| Crystal | Symmetry | Functional | Result | expt. |
|---|---|---|---|---|
| Rb2LiCuTe2 | P-4m2 | r2SCAN+rVV10 | density 4.62 g/cm³; energy above competing phases 49 meV/atom; cohesive energy 2.99 eV/atom | - |
| Ca5Sb2O2 | P4/mmm | r2SCAN+rVV10 | density 3.80 g/cm³; energy above competing phases 68 meV/atom; cohesive energy 4.61 eV/atom | - |
| rubidium iodate | R3m | r2SCAN+rVV10 | density 4.80 g/cm³; energy above competing phases -122 meV/atom; cohesive energy 3.23 eV/atom | density = 4.471 g/cm³ (305 K) |
| gallium(III) phosphate | I-4 | r²SCAN | density 3.07 g/cm³; energy above competing phases 7 meV/atom; cohesive energy 5.24 eV/atom | GaPO4 (P3121): density = 3570 kg/m³ |
| Ba-Cu-Pb compound BaCuPb | P63/mmc | r²SCAN | density 7.22 g/cm³; energy above competing phases 177 meV/atom; cohesive energy 3.27 eV/atom; states at Fermi level 0.84 per eV per atom | - |
| Tl4PbO3 | R-3m | optB86b-vdW | density 10.10 g/cm³; energy above competing phases 39 meV/atom | - |
| Sr-Ca-Au-Bi compound SrCaAu2Bi | Amm2 | r²SCAN | density 8.99 g/cm³; cohesive energy 3.46 eV/atom; states at Fermi level 0.265 per eV per atom | - |
| Na3As | Fm-3m | r2SCAN+rVV10 | density 2.73 g/cm³; energy above competing phases 36 meV/atom; cohesive energy 2.12 eV/atom | Na3As (P63/mmc): density = 2.36 g/cm³ |
| TmOBr | R-3m | vdW-DF-cx | density 7.38 g/cm³; energy above competing phases 6 meV/atom | - |
| scandium titanium tantalum oxide (ScTiTaO6) | C2/m | PBEsol | density 6.05 g/cm³ | - |
| Ba4N2IBr | R-3m | r2SCAN+rVV10 | density 5.42 g/cm³; energy above competing phases 1 meV/atom; cohesive energy 4.08 eV/atom | - |
| lead telluride (PbTe2) | I4/mcm | r2SCAN+rVV10 | density 7.75 g/cm³; energy above competing phases 50 meV/atom; cohesive energy 2.98 eV/atom; states at Fermi level 0.05 per eV per atom | - |